Calculated properties

At the r2SCAN level, MoCr4GaSi2 in I4/mcm shows a maximum local magnetic moment of 2.80 Bohr magnetons, a saturation magnetic polarisation J<sub>s</sub> of 0.08 T, an absolute spin polarisation at the Fermi level of 6 % and a magnetic energy difference ΔE = E<sub>other</sub> − E<sub>FM</sub> (lowest-energy other order) of -247 meV per magnetic atom.

At the r2SCAN level, As1 Cs2 Fe2 P1 in P4mm, #99 shows a ρ<sub>calc</sub> of 3.85 g/cc, an energy relative to competing phases of 42 meV per atom, an E<sub>coh</sub> per atom of 3.22 eV/atom and a DOS at E<sub>F</sub> of 0.66 per eV per atom.

At the r2SCAN level, Ca5 Ni1 Sr3 in P3m1, #156 shows a magnetic moment of 0.0 μB/atom.

At the PBE level, Ba2 Lu1 O6 W1 in Fm-3m, #225 shows a volume of 15 A^3/atom.

According to r²SCAN+U, Ce1 Cs2 Ga1 I6 in Fm-3m, #225 (remark: the magnetic order is undecided) has a maximum local magnetic moment of 1.03 Bohr magnetons, a saturation magnetic polarisation J<sub>s</sub> of 0.02 T and a magnetic energy difference ΔE = E<sub>other</sub> − E<sub>FM</sub> (lowest-energy other order) of 0.0 meV per magnetic atom.

At the HSE06 level, Dy1 I3 in P6<sub>3</sub>/mcm, #193 (remark: 4f levels left out) shows a calculated direct band gap of 2.59 eV.

At the r²SCAN+rVV10 level, N3S4Br in P21/m shows a ρ<sub>calc</sub> of 2.30 g/cc, an energy relative to competing phases of 425 meV per atom and an E<sub>coh</sub> per atom of 3.13 eV/atom.

At the r2SCAN level, Al1 Mg1 O5 P1 in C2/c, #15 shows a B<sub>0</sub> of 164 GPa.

At the r²SCANh level, BiAsO4 in I41/a shows a formation energy per atom of -1.4 eV/atom. Measurements on BiAsO4 (phase not stated) find a formation enthalpy of -795.21 kJ/mol (298.15 K).

At the r²SCAN+rVV10 level, NaOH·3H<sub>2</sub>O in Pc, #7 shows a volume of 7 A^3/atom.

According to r2SCAN, Al1 Mo1 Ti2 in Fm-3m, #225 has a volume of 16 A^3/atom.

At the r2SCAN level, Cu1 Ga1 Li1 Ni1 in F-43m, #216 shows a shear modulus G of 43 GPa and an E-modulus of 115 GPa.

According to HSE06, Hf1 O6 Se2 in P-3, #147 has a calculated E<sub>gap</sub> of 5.2 eV.

At the PBE level, Br2 H1 Lu1 in P6<sub>3</sub>/mmc, #194 shows a ρ<sub>calc</sub> of 5.67 g/cc, an energy relative to competing phases of -8 meV per atom and an E<sub>coh</sub> per atom of 3.75 eV/atom.

At the r2SCAN level, Ba2 Ga1 O6 Ta1 in Fm-3m, #225 (window: 450 900) shows a wavenumber of the most intense infrared band in the 450–900 cm⁻¹ region of 545 1/cm, an IR intensity of the strongest mode between 450 and 900 cm⁻¹ of 1897 km/mol per formula unit, a ΣI_IR/V (450–900 cm⁻¹) of 14.48 km/mol per Å³, a fraction of the full-spectrum IR intensity in the strongest line between 450 and 900 cm⁻¹ of 17 % and a maximum phonon frequency ω<sub>max</sub> at the Gamma point (no NAC) of 789 1/cm.

At the HSE06 level, Rb<sub>2</sub>(OH)<sub>2</sub>·H<sub>2</sub>O in Cm, #8 shows a calculated direct band gap of 5.18 eV.

At the r2SCAN level, Ca2 Co4 Ga1 Si3 in P4mm, #99 shows a ρ<sub>calc</sub> of 5.15 g/cc, an energy relative to competing phases of 43 meV per atom, an E<sub>coh</sub> per atom of 4.45 eV/atom and a DOS at E<sub>F</sub> of 0.40 per eV per atom.

At the HSEsol level, Cl6 Hf1 K2 in I4/m, #87 shows a calculated E<sub>gap</sub> of 5.6 eV.

At the G0W0@r²SCAN level, K2 O11 P4 in C2, #5 shows a calculated difference between the direct and fundamental G0W0 band gaps without excitonic effects of 0.02 eV.

According to r2SCAN, ordered Hf<sub>0.5</sub>Zr<sub>0.5</sub>Si<sub>2</sub> in I-4m2, #119 has a ρ<sub>calc</sub> of 6.42 g/cc, an energy relative to competing phases of 5 meV per atom, an E<sub>coh</sub> per atom of 5.73 eV/atom and a DOS at E<sub>F</sub> of 0.22 per eV per atom.

According to r²SCAN+U, Cr2 F6 Rb1 in I-4m2, #119 has a calculated direct band gap of 1.35 eV.

At the HSE06 level, In1 Mo2 Nb1 S6 in P-62m, #189 shows a calculated direct band gap of 0.97 eV.

At the r²SCAN+U level, Ba2 Co1 O7 Ti2 in P-42<sub>1</sub>m, #113 (remark: the magnetic order is undecided) shows a maximum local magnetic moment of 2.49 Bohr magnetons, a saturation magnetic polarisation J<sub>s</sub> of 0.00 T and a magnetic energy difference ΔE = E<sub>other</sub> − E<sub>FM</sub> (lowest-energy other order) of 0.0 meV per magnetic atom.

According to LDA, Ni2 P3 Si1 in Pm, #6 has a ρ<sub>calc</sub> of 4.98 g/cc and a DOS at E<sub>F</sub> of 0.19 per eV per atom.